First-principles data

Formula; Space group; Functional; Strongest infrared line wavenumber [1/cm]; Integrated IR intensity (strongest peak) [km/mol]; Total IR intensity [km/mol]; Highest infrared-active longitudinal optical mode frequency [1/cm]
VSnCa₂O₆; P2₁/c, no. 14; r²SCAN+U and HSE06; 379; 1137; 11710; 771